Compound  Space group  Case  Theory  Remark  Result  experiment
AuCaCuSe4Si  C2, no. 5  -  SOGGA  doubtful: the gap is so narrow that the bands may be inverted  harmonic average of the effective mass of holes over crystal directions 0.498 m₀  -
chalcopyrite AgAlSe2  I-42d  Ti substituting for Al, 1 in 10  BEEF-vdW  -  total magnetic moment per cell 0.999 μ_B; largest single-site spin moment (m_max) 0.857 μ_B  -
(11-20)-oriented Ca3N2 surface  P-3m1, no. 164  9.6 Å thick film  r2SCAN+rVV10  -  E_vac − E_CBM 2.08 eV  -
Ir7Ta  Fm-3m, no. 225  neutral interstitial H atom, 32-site supercell, μ_Ir at the Ir-rich limit  hybrid DFT (HSE06)  doubtful: it includes the strain energy of another functional's geometry  energy of formation 0.74 eV  -
(10-10)-oriented CoRuTa surface  P6_3/mmc, no. 194  10.9 Å thick film  MACE-MPA-0 (machine-learned potential)  -  surface energy σ 2.78 J/m2  -
CaCd2Cs2O4  C2/m, no. 12  Se-on-O substitution (6-fold site), on 1 of 12 sublattice sites  AM05  -  calculated largest Eg near the Fermi energy 1.375 eV; calculated occupied-unoccupied gap 1.375 eV  -
CdI4V  C2/m, no. 12  atomically thin sheet, 2-layer  HSE12s  -  magnetic moment per atom 0.50 μ_B/atom  -
Hf2RhTi3  R-3m, no. 166  Co-on-Rh substitution, on 1 of 4 sublattice sites  DFT (r2SCAN)  -  energy of substitution 1.34 eV  -
sinoite (N2OSi2)  -  -  SevenNet-0 (machine-learned potential)  -  ΔEf -1.69 eV/atom  formation enthalpy = -925 kJ/mol (sinoite, 298.15 K)
MnCoB2  Pmc21  -  DFT (r2SCAN)  -  density of states within about 0.2 eV of the Fermi energy 0.405 states/eV per atom; near-EF spin polarization -48.75 %; largest single-site spin moment (m_max) 2.283 μ_B  -
GdNbO4  C2/c, no. 15  Bi-on-Nb substitution, on 1 of 4 sublattice sites  DFT (PBEsol)  -  total magnetic moment per cell 28 μ_B; largest single-site spin moment (m_max) 6.870 μ_B  -
Ni2Si2Ti  I4/mmm, no. 139  neutral Ni vacancy defect, 25 atoms/cell  DFT (r2SCAN)  -  mean radial shift ⟨Δr⟩ of the defect's first neighbours (negative if inward) -0.187 Å; largest displacement magnitude among host-lattice atoms 0.191 Å  -